{"formula": "PdTiO4(021) slab", "sg": "Pmn21, no. 31", "xc": "r2SCAN meta-GGA", "remark": "may be polar", "surface energy per unit area [J/m2]": 1.15}
{"formula": "Lu2Fe3Co4B3(10-10) slab", "sg": "P6/mmm, no. 191", "xc": "r2SCAN meta-GGA", "surface energy per unit area [J/m2]": 2.47}
{"formula": "Sr2CaSi2O7(102) slab", "sg": "P-421m, no. 113", "xc": "r2SCAN meta-GGA", "remark": "perhaps lowered by a distortion", "surface energy per unit area [J/m2]": 1.01}
{"formula": "Li3LaAs2(11-20) slab", "sg": "P63mc, no. 186", "xc": "r2SCAN meta-GGA", "surface energy per unit area [J/m2]": 0.73}